DFT results

With r2SCAN+rVV10, we obtain for Nb3SIBr6 (space group P3m1) an exfoliation energy of 18.6 meV/Å², an exfoliation energy E_exf of 76 meV atom⁻¹, an electrostatic potential step across the monolayer of 1.06 eV, a monolayer thickness t (top to bottom atomic plane) of 3.43 Å and a strain ε of the layer when freed from the bulk of 0.0 %.
Calculations on C (space group Immm) with r2SCAN+rVV10 yield an exfoliation energy of 15.1 meV/Å², an exfoliation energy E_exf of 21 meV atom⁻¹, a monolayer ionization energy of 5.46 eV and an electron affinity of the monolayer of 4.39 eV.
Calculations on ordered Ba0.5Sr0.5RhGe (space group P4mm) with r2SCAN+rVV10 yield an exfoliation energy of 46.7 meV/Å², an exfoliation energy E_exf of 134 meV atom⁻¹, a N(EF) of the monolayer of 0.95 per eV per atom, an electrostatic potential step across the monolayer of 0.20 eV and a monolayer thickness t (top to bottom atomic plane) of 5.35 Å.
Calculations on Sn3GeBr8 (space group R-3m) with r2SCAN+rVV10 yield an exfoliation energy of 11.3 meV/Å², an exfoliation energy E_exf of 58 meV atom⁻¹ and a monolayer ionization energy of 6.57 eV.
With r2SCAN+rVV10, we obtain for Ti2Y2O5Te2 (space group I4/mmm) an exfoliation energy of 22.5 meV/Å², an exfoliation energy E_exf of 30 meV atom⁻¹, a N(EF) of the monolayer of 0.25 per eV per atom, a VB–CB overlap (monolayer) of 0.11 eV and a monolayer WF of 5.69 eV.
Calculations on ThSbNSe2 (space group P4/nmm) with r2SCAN+rVV10 yield an exfoliation energy of 30.5 meV/Å², an exfoliation energy E_exf of 50 meV atom⁻¹, a monolayer ionization energy of 4.87 eV and an electron affinity of the monolayer of 4.74 eV.
With r2SCAN+rVV10, we obtain for NbTi2Se6 (space group C2/m) an exfoliation energy of 20.2 meV/Å², an exfoliation energy E_exf of 72 meV atom⁻¹, an E_exf (lower-energy stacking) of 22.8 meV/Å², a N(EF) of the monolayer of 0.39 per eV per atom and a monolayer WF of 5.28 eV.
Calculations on C17H13CuN3O6 (space group C2) with r2SCAN+rVV10 yield an exfoliation energy of 18.1 meV/Å², an exfoliation energy E_exf of 38 meV atom⁻¹, an exfoliation energy without layer relaxation of 23.3 meV/Å² and a monolayer ionization energy of 4.79 eV.
Calculations on ordered Bi2Te2.5S0.5 (space group Cm) with r2SCAN+rVV10 yield an exfoliation energy of 17.8 meV/Å², an exfoliation energy E_exf of 58 meV atom⁻¹ and an electrostatic potential step across the monolayer of 0.34 eV.
Calculations on Au2MgF8 (space group C2/m) with r2SCAN+rVV10 yield an exfoliation energy of 23.6 meV/Å², an exfoliation energy E_exf of 61 meV atom⁻¹, a monolayer ionization energy of 8.45 eV and an electron affinity of the monolayer of 5.98 eV.
Calculations on PdAgBr4 (space group C2/c) with r2SCAN+rVV10 yield an exfoliation energy of 18.3 meV/Å², an exfoliation energy E_exf of 82 meV atom⁻¹, a monolayer WF of 6.13 eV, a net magnetisation M of the isolated layer of 0.03 μB per formula unit and a monolayer thickness t (top to bottom atomic plane) of 3.10 Å.
With r2SCAN+rVV10, we obtain for Ta2PtSe6 (space group C2/m) an exfoliation energy of 22.5 meV/Å², an exfoliation energy E_exf of 81 meV atom⁻¹, a N(EF) of the monolayer of 0.16 per eV per atom, a VB–CB overlap (monolayer) of 0.46 eV and a monolayer WF of 5.20 eV.
With r2SCAN+rVV10, we obtain for C14H7NaO8 (space group P-1) an exfoliation energy of 16.1 meV/Å², an exfoliation energy E_exf of 22 meV atom⁻¹, a monolayer ionization energy of 6.16 eV and an electron affinity of the monolayer of 3.98 eV.
With r2SCAN+rVV10, we obtain for TcLiO2F4 (space group P-421m) an exfoliation energy of 18.7 meV/Å², an exfoliation energy E_exf of 25 meV atom⁻¹, a monolayer ionization energy of 9.23 eV and an electron affinity of the monolayer of 6.27 eV.
With r2SCAN+rVV10, we obtain for VS2 (space group P63mc) an exfoliation energy of 22.7 meV/Å², an exfoliation energy E_exf of 69 meV atom⁻¹, a monolayer ionization energy of 5.74 eV and an electron affinity of the monolayer of 5.65 eV.
With r2SCAN+rVV10, we obtain for Zn3(TeO3)2Cl2 (space group C2/m) an exfoliation energy of 15.9 meV/Å², an exfoliation energy E_exf of 37 meV atom⁻¹ and a monolayer ionization energy of 6.05 eV.